First-principles data

V_Si near the nitrided SiO2/4H-SiC interface on the polar faces, 3.2 Å into the 4H-SiC from interface 1, the Si face, (0001), of 4H-SiC against nitrided SiO2, at a site bonded to 4 C / HSE06 (remark: one site in one model) / net spin polarization N↑ − N↓ in charge state -2: 2 μ_B / minimum C–C distance across the vacancy (q = -2): 3.31 Å / Hirshfeld spin on the main spin-bearing atom, C, q = -2: 0.45 μ_B